Calculated properties

Formula	Symmetry	Functional	Hyperbolic bandwidth [eV]	avg. Im ε_inter for λ from 800 to 2500 nm
ScMgZn6	Amm2	r²SCAN	0.00	56
tetragonal ordered LaAu₂Ga₀.₅Al₁.₅	P4̄m2	r²SCAN	0.00	31
HfZrPtCu	Amm2	r²SCAN	0.00	42
tetragonal Ba₂Pd₄CuSn₃	P4̄m2	r²SCAN	0.00	32
monoclinic Y₂Pt₆Sn	C2/m	r²SCAN	0.00	36
ScNi3B2	Imma	r²SCAN	0.00	33
tetragonal In₂Bi	I4/mmm	r2SCAN+rVV10	0.00	52
tetragonal Y₅MgCu₄	P4/mmm	r²SCAN	0.00	32
tetragonal SrLa₃In₄	P4/mmm	r²SCAN	0.00	30
Sc2CoNiGa4	Amm2	r²SCAN	0.00	26
monoclinic Ni₂Cu₅Zn₂	Cm	r²SCAN	0.00	28
monoclinic Pd₄Au₃Sb₂	C2/m	r²SCAN	0.00	34